{"formula": "an extra Ti atom in porous organosilicate glass (SiCOH) with two methyl groups to three Si", "case": "charge +1, mean over cells' lowest sites", "xc": "DFT (r2SCAN)", "remark": "this method missed its lab check; the glass is a bond-switching model", "first-neighbour distance of the Ti atom [Å]": 1.74}